At the optB88-vdW level, a P(S) center (site 5 of 5) in Pb5Mg2S5Se2 (Cm) (1 in 15) (remark: doubtful: it includes the strain energy of another functional's geometry) shows a substitution energy of 2.5 eV.
At the DFT (PBEsol) level, a Zr(Ti) center in TiMnAgS4 (Imma) (1 in 4) shows a substitution energy of -0.5 eV.
According to r2SCAN meta-GGA, a Cu(Ir) center in IrRuMo3W3 (R3) (1 in 4) has a substitution energy of 1.2 eV.
According to DFT (PBEsol), a Cr(Al) center in AlSb (F-43m) (1 in 16) (remark: doubtful) has a substitution energy of 2.2 eV.